{"compound": "AgVF7", "space_group": "C2", "method": "r2SCAN+U", "net spin moment [μB/atom]": 0.00}
{"compound": "Sc3CNF2", "space_group": "P2/m", "method": "r2SCAN+rVV10", "net spin moment [μB/atom]": 0.00}
{"compound": "AgLuOSe", "space_group": "P4/nmm", "method": "r2SCAN+D4", "net spin moment [μB/atom]": 0.00}
{"compound": "NaInS2", "space_group": "R-3m", "method": "r2SCAN+rVV10", "net spin moment [μB/atom]": 0.00}
{"compound": "NaSr2RuO6", "space_group": "P21/c", "method": "PBE", "net spin moment [μB/atom]": 0.10}
{"compound": "CaCsCl3", "space_group": "Cmcm", "method": "r2SCAN+rVV10", "net spin moment [μB/atom]": 0.00}
{"compound": "SrMn4Sb5", "space_group": "P-6m2", "method": "r2SCAN", "remark": "the magnetic order is undecided", "net spin moment [μB/atom]": 1.49}
{"compound": "TaCrF8", "space_group": "C2/c", "method": "r2SCAN+U", "remark": "the magnetic order is undecided", "net spin moment [μB/atom]": 0.30}
{"compound": "double perovskite EuNaCs2Cl6", "method": "PBE", "net spin moment [μB/atom]": 0.60}
{"compound": "Be7Co2Si2", "space_group": "Pm", "method": "PBE", "net spin moment [μB/atom]": 0.00}
{"compound": "Rh9Sb10", "space_group": "C2/m", "method": "PBE", "net spin moment [μB/atom]": 0.00}
{"compound": "rock salt AgF", "space_group": "Fm-3m", "method": "PBE0", "net spin moment [μB/atom]": 0.00}